DFT results

Ni2Si (#62); linear response in r2SCAN; electron-phonon coupling λ in r2SCAN, with any correction for spin-orbit coupling: 0.32
Sc4AsS3 (#139); linear response in r2SCAN; electron-phonon coupling λ in r2SCAN, with any correction for spin-orbit coupling: 0.51
Sc2CuSi3 (#69); linear response in r2SCAN; electron-phonon coupling λ in r2SCAN, with any correction for spin-orbit coupling: 0.24
LaZn5 (#191); linear response in r2SCAN; electron-phonon coupling λ in r2SCAN, with any correction for spin-orbit coupling: 0.56